Dy4Ni4BiSb3 (space group P-43m)
functional: DFT-HSE06
theoretical band gap Eg: 0.00 eV

TaPd2Al (space group P4/mmm), (001) biaxial strain, ε∥ = +2%, ε⊥ = 0
functional: DFT-HSE06
remark: without LO-TO splitting
ω_max(Γ): 262 cm-1

Ti3AlN (space group P4/mbm), with the lattice vectors of Ti3GaN
functional: DFT-HSE06
theoretical band gap Eg: 0.00 eV

ordered LiTlS0.5Se1.5 (space group C2)
functional: MACE-MPA-0+D3(BJ) (machine-learned potential)
formation energy per atom: -0.66 eV atom⁻¹

D022 VNi3 (space group I4/mmm)
functional: DFT-PBEsol
DOS near EF (about ±0.2 eV): 0.662 states/eV per atom
average Fermi velocity: 2.736 10⁵ m/s

ordered In0.5Al0.5P0.5As0.5 (space group P-4m2)
functional: r²SCAN+D3(BJ)
cell volume per atom: 23.8 A^3/atom

CrCo2Ni2 (space group C2/m)
functional: LDA (VWN)
remark: doubtful: it includes the strain energy of another functional's geometry
excess enthalpy over a mechanical mixture of I4/m CrCo4 and I4/m CrNi4: 34.36 meV/atom

Ti4ZrN4 (space group I4/m), biaxially strained by -1.5% in the (001) plane
functional: rev-vdW-DF2
DOS near EF (about ±0.2 eV): 0.496 states/eV per atom

Y2GaCu3O6 (space group C2/m)
functional: MACE-MPA-0 (machine-learned potential)
cell volume per atom: 14.3 A^3/atom

VRhGe (space group F-43m)
functional: DFT-HSE06
theoretical band gap Eg: 1.36 eV

Ba3TaN3 (space group Cmcm)
functional: DFT (LDA)
mh* (harmonic average over directions): 0.700 m_e

Mo4V2C3 (space group P31m)
functional: mBEEF
cell volume per atom: 11.8 A^3/atom

ordered Cd0.5Zn0.5S (space group P-4m2), +1.6% [001] uniaxial strain
functional: DFT-PBEsol
lowest Γ-point phonon frequency excluding acoustic modes (imaginary reported as negative): 67.32 cm-1

ordered In0.2Ga0.2Al0.6Sb (space group Imm2)
functional: DFT-r2SCAN
electron effective mass m*: 0.10 m_e

HfTi2O6 (space group Cm)
functional: DFT-PBEsol
lowest Γ-point phonon frequency excluding acoustic modes (imaginary reported as negative): -107.1 cm-1
direction-averaged optical dielectric constant: 6.076
long-wavelength refractive index n∞ averaged over polarisation directions: 2.465

Rb2ZnF4 (space group I4/mmm), on the lattice of Rb2CdF4
functional: HSEsol
theoretical band gap Eg: 6.19 eV